compound	symmetry	functional	result
Cr1 Ir1 Ni1 Rh1	Pmm2	DFT (r2SCAN)	logarithmic derivative of the magnetic moment with respect to volume 2.54; incompressibility K 227 GPa
LaCuIn4	Cmcm	DFT (r2SCAN)	In 5s orbital occupancy per atom 1.1; DOS-weighted average of E − EF over occupied In 5s states -5.58 eV; In 5p orbital occupancy per atom 2.0; DOS-weighted average of E − EF over occupied In 5p states -3.18 eV